{"compound": "rhombohedral YOF", "space_group": "R-3m", "system": "interstitial Ag, in the growth that favours it most, with chemical potentials relative to the elements of 0 eV for Ag", "method": "r2SCAN with HSE06 band edges", "remark": "a lower state may be missing; not checked against measurements", "defect formation energy ΔHD,q (q = +2, EF = EV) [eV]": -0.18, "defect formation energy ΔHD,q (q = +1, EF = EV) [eV]": 0.73, "defect formation energy ΔHD,q (q = 0, EF = EV) [eV]": 6.26, "defect formation energy ΔHD,q (q = -1, EF = EV) [eV]": 11.53, "E_form (EF at midgap) [eV]": 4.05}
{"compound": "reaction Ni(tmeda)Cl2(g) + chd(g) → Ni(s) + tmeda(g) + C6H6(g) + 2 HCl(g)", "system": "chd: 1,3-cyclohexadiene, tmeda: tetramethylethylenediamine", "method": "ωB97M(2) with measured sublimation enthalpies", "remark": "the same calculation in ωB97M-V missed its lab check", "298 K reaction enthalpy [eV]": 1.20}
{"compound": "non-crystalline SiO2 carrying 4.1 OH per nm² of surface", "system": "Si atom (in a molecule with no bond to the surface; bonded to 4 I) of intact adsorbed SiI4, coverage 0.69 per nm²", "method": "r2SCAN ΔSCF on r2SCAN+rVV10 geometries", "remark": "not checked against measurements; one small patch, and a learned potential made the glass; the surface is metastable, as it has a lower form", "ΔBE(Si 2p3/2) vs. gas-phase SiI4 (reference Si bonded to 4 I) [eV]": -0.70, "initial-state contribution to the Si 2p3/2 core-level shift relative to Si bonded to 4 I in gas-phase SiI4 [eV]": -0.03, "core-hole screening part of the Si 2p3/2 CLS relative to Si coordinated to 4 I in an isolated SiI4 molecule [eV]": -0.67}
{"compound": "one W atom inserted into an a-C:H network containing 36% hydrogen", "system": "charge +1, Fermi level at mid-gap, mean over cells' lowest sites", "method": "DFT (r2SCAN)", "remark": "not checked against measurements; the glass is a bond-switching model; the glass settled further in some cells", "insertion energy relative to bulk W [eV]": 4.10, "dissolution energy with respect to a free W atom [eV]": -3.82}
{"compound": "anion-site Se-doped P21/c monoclinic ZrO2 at 1.56% of anion sites", "system": "stress-free, Zr32O63Se cell", "method": "DFT (r2SCAN)", "remark": "not checked against measurements", "energy relative to the polar o-phase (Pca2_1) [meV per formula unit]": -54.8}
{"compound": "the reaction Hf(NH2)F2* → Hf(HF)(NH)F* on Hf/N-terminated HfN(100)", "method": "optB88-vdW//rev-vdW-DF2", "remark": "the same calculation in rev-vdW-DF2 missed its lab check; no saddle, and the path may rise further", "energy barrier of the proposed pathway from the adsorbed reactant [eV]": 2.77}
{"compound": "alpha-Al2O3", "space_group": "R-3c", "system": "Bi on Al's site, charge +1, spin 1/2, about C3 symmetry, nucleus: Al with 6 O at 1.84 to 2.01 Å, 2.93 Å from the atom with the most spin", "method": "r2SCAN on HSE06 geometries", "remark": "the isotropic part lacks core polarization", "a_iso(²⁷Al) [MHz]": -3.49, "²⁷Al anisotropic hyperfine constant b (A∥ = a + 2b) [MHz]": 0.29}
{"compound": "Ti/Zr(0001) (single adatom)", "method": "DFT (PBEsol)", "d_min(adatom–Zr) at the saddle point of the lowest-energy hopping path [Å]": 2.46, "hTS of the easiest hop (zero at the clean surface's outermost atom) [Å]": 1.92, "unsigned Hirshfeld spin moment of the adatom in the transition state for the easiest hop [μB]": 1.38}